Simulation summary

Compound  Case  Theory  Remark  Result
one Cs atom on free-standing pristine monolayer 1T-HfS2  -  HSE06+rVV10 on r2SCAN+rVV10 geometries  the same calculation in r2SCAN+rVV10 missed its lab check; may not be converged  saddle-point energy for permeation relative to the free atom 5.77 eV
one Se atom on free-standing monolayer h-BN with a single N vacancy  the relaxed defect's two sides differ, and one is called the upper  rev-vdW-DF2 on r2SCAN+rVV10 geometries  r2SCAN+rVV10 missed the one such barrier measured; partly strain, at r2SCAN+rVV10's lattice constant  saddle-point energy for passage through the sheet relative to the isolated atom -1.38 eV; energy relative to an adatom on the pristine sheet (at the transition state for passing through) -0.71 eV
Hf (single atom) / free-standing pristine 1L 1H-MoTe2  -  RPBE on r2SCAN+rVV10 geometries  the same calculation in r2SCAN+rVV10 missed its lab check; the top is a crossing of two electronic states  saddle-point energy for permeation relative to the free atom -0.97 eV
one Al atom on free-standing pristine monolayer 1T-HfS2  -  HSE06+rVV10 on r2SCAN+rVV10 geometries  the same calculation in r2SCAN+rVV10 missed its lab check; may not be converged  saddle-point energy for permeation relative to the free atom 1.21 eV
single iridium adatom on a suspended hexagonal SiO2 bilayer without defects  -  RPBE on r2SCAN+rVV10 geometries  the same calculation in r2SCAN+rVV10 missed its lab check; the top is a crossing of two electronic states  saddle-point energy for permeation relative to the free atom 1.05 eV
Ta/InSe monolayer with one upper-face Se monovacancy (one Ta atom, no substrate)  -  RPBE on r2SCAN+rVV10 geometries  the same calculation in r2SCAN+rVV10 missed its lab check; may not be converged  saddle-point energy for permeation relative to the free atom -3.36 eV; E_TS for penetration vs. adatom on the pristine sheet 0.94 eV
one Ag atom on defect-free freestanding single-layer 1T-PtS2  -  HSE06+rVV10 on r2SCAN+rVV10 geometries  the same calculation in r2SCAN+rVV10 missed its lab check; the highest hop lies on one face, not in the crossing  saddle-point energy for permeation relative to the free atom 2.36 eV
one Pd atom on defect-free freestanding single-layer 1T-ZrS2  -  RPBE on r2SCAN+rVV10 geometries  the same calculation in r2SCAN+rVV10 missed its lab check; may not be converged  saddle-point energy for permeation relative to the free atom -0.26 eV
one Ga atom on a free-standing octahedral (1T) ZrS2 monolayer missing one S atom from its upper face  -  HSE06+rVV10 on r2SCAN+rVV10 geometries  the same calculation in r2SCAN+rVV10 missed its lab check  saddle-point energy for permeation relative to the free atom -0.19 eV; E_TS for penetration vs. adatom on the pristine sheet 2.24 eV
In adatom on a free-standing 1H-WSe2 monolayer with a V_Se2 column vacancy (top and bottom Se of the same column missing)  -  RPBE on r2SCAN+rVV10 geometries  the same calculation in r2SCAN+rVV10 missed its lab check; the saddle is unconfirmed  saddle-point energy for permeation relative to the free atom 2.07 eV; E_TS for penetration vs. adatom on the pristine sheet 2.17 eV
one Ir atom on free-standing monolayer 1H-WS2 with O in place of one S of the upper face  -  rev-vdW-DF2 on r2SCAN+rVV10 geometries  the same calculation in r2SCAN+rVV10 missed its lab check  saddle-point energy for permeation relative to the free atom 0.53 eV; E_TS for penetration vs. adatom on the pristine sheet 3.61 eV
one W atom on free-standing monolayer 1H-MoTe2 with O in place of one Te of the upper face  -  r2SCAN+rVV10  this method missed its lab check; the top is a crossing of two electronic states  saddle-point energy for permeation relative to the free atom -0.82 eV; transition-state energy for passing through the sheet, relative to bulk W 7.54 eV; E_TS for penetration vs. adatom on the pristine sheet 0.83 eV